crystal, symmetry, system, functional, remark, result
ordered Hf0.5Zr0.5O2, P2_1, "Li_i center, atomically ordered alloy", hybrid DFT (HSE06), this charge state isn't settled, "closest lithium–oxygen distance, charge state -1 1.81 Å"
Aurivillius-phase strontium bismuth tantalate, Cmc2_1, Li_Bi center, DD-RSH-CAM, this charge state isn't settled, "closest lithium–oxygen distance, charge state +3 1.89 Å; off-centre displacement of the Li atom at charge +3 1.52 Å; closest lithium–oxygen distance, charge state +2 1.88 Å; off-centre displacement of the Li atom at charge +2 1.64 Å; closest lithium–oxygen distance, charge state -2 1.91 Å; off-centre displacement of the Li atom at charge -2 0.77 Å"
antiferroelectric lead zirconate, -, Li_i center, DD-RSH-CAM, -, "closest lithium–oxygen distance, charge state +1 1.97 Å"